Q: What does PBE give for neutral interstitial hydrogen (H_i) in orthorhombic SnSiO4 (C2221) (simulation box of 24 atoms)?
A: The max. displacement of host atoms is 0.443 Å.

Q: What does PBE give for a neutral H interstitial in LaIn3 (Pm-3m) (32-atom cell)?
A: The max. displacement of host atoms is 0.185 Å.

Q: What does r²SCAN give for neutral interstitial carbon (C_i) in cubic PaN (Fm-3m) (simulation box of 32 atoms)?
A: The max. displacement of host atoms is 0.647 Å.

Task: estimate the PBEsol result for a neutral cadmium interstitial (Cd_i) in hexagonal Sc6CdIn (P-6m2) (simulation box of 24 atoms).
Answer: max. displacement of host atoms 1.533 Å

Task: estimate the PBEsol result for neutral interstitial lithium (Li_i) in orthorhombic Ge2N2O (Cmc21) (simulation box of 30 atoms).
Answer: max. displacement of host atoms 0.273 Å

Q: What does PBEsol give for a neutral lutetium interstitial (Lu_i) in monoclinic LuScFe4O8 (C2/m) (simulation box of 28 atoms) (remark: not the ground state)?
A: The max. displacement of host atoms is 1.267 Å.

Task: estimate the PBEsol result for a neutral sulfur interstitial (S_i) in antifluorite Na2S (Fm-3m) (simulation box of 48 atoms).
Answer: max. displacement of host atoms 1.031 Å

Q: What does PBE give for a neutral Ti interstitial in TiSiC2 (R3m) (28-atom cell)?
A: The max. displacement of host atoms is 0.673 Å.

Task: estimate the r2SCAN+rVV10 result for a neutral bromine interstitial (Br_i) in rhombohedral CrBr3 (simulation box of 32 atoms).
Answer: max. displacement of host atoms 1.576 Å

Task: estimate the PBEsol result for neutral interstitial lithium (Li_i) in rhombohedral Pb2STe (R-3m) (simulation box of 28 atoms).
Answer: max. displacement of host atoms 0.277 Å

Task: estimate the PBE result for a neutral antimony interstitial (Sb_i) in triclinic SnGeSb4Te8 (P1) (simulation box of 28 atoms).
Answer: max. displacement of host atoms 0.279 Å

Task: estimate the PBE result for a neutral B interstitial in LiBC5 (Amm2) (28-atom cell).
Answer: max. displacement of host atoms 0.420 Å

Q: What does PBEsol give for neutral interstitial lithium (Li_i) in rhombohedral In3GaP4 (R3m) (simulation box of 32 atoms)?
A: The max. displacement of host atoms is 0.075 Å.

Task: estimate the PBE result for a neutral missing oxygen atom (v_O) in Ni2SiO4 spinel (simulation box of 28 atoms).
Answer: max. displacement of host atoms 0.113 Å

Task: estimate the r²SCAN result for a neutral Cu interstitial in chalcopyrite ZnGeP2 (I-42d) (32-atom cell).
Answer: max. displacement of host atoms 0.087 Å

Task: estimate the r²SCAN result for neutral interstitial copper (Cu_i) in rock-salt ScAs (simulation box of 32 atoms).
Answer: max. displacement of host atoms 0.214 Å

Q: What does PBE give for a neutral P interstitial in TaWMo2P4 (Cm) (24-atom cell)?
A: The max. displacement of host atoms is 0.335 Å.

Task: estimate the PBEsol result for a neutral missing oxygen atom (v_O) (next to 1 Cu) in trigonal Cu2InGaO4 (P-3m1) (simulation box of 32 atoms).
Answer: max. displacement of host atoms 0.294 Å

Task: estimate the LDA result for neutral interstitial lithium (Li_i) in tetragonal Ba2CaWO6 (I4/m) (simulation box of 30 atoms).
Answer: max. displacement of host atoms 0.367 Å

Task: estimate the PBEsol result for neutral interstitial nitrogen (N_i) in Ir (simulation box of 27 atoms).
Answer: max. displacement of host atoms 0.210 Å

Task: estimate the PBEsol result for a neutral nitrogen interstitial (N_i) in zinc-blende GaN (F-43m) (simulation box of 32 atoms).
Answer: max. displacement of host atoms 0.649 Å

Task: estimate the PBEsol result for neutral interstitial hydrogen (H_i) in monoclinic Ga3AlN4 (Cm) (simulation box of 32 atoms).
Answer: max. displacement of host atoms 0.481 Å

Task: estimate the PBEsol result for a neutral O interstitial in HfNb3N4 (P-6m2) (32-atom cell).
Answer: max. displacement of host atoms 0.107 Å

Task: estimate the PBEsol result for a neutral missing aluminum atom (v_Al) (4-fold site) in rhombohedral Al2NP (R3m) (-1.5% biaxial epitaxial strain on (0001) (ordered-phase indexing), 28-atom simulation cell).
Answer: max. displacement of host atoms 0.739 Å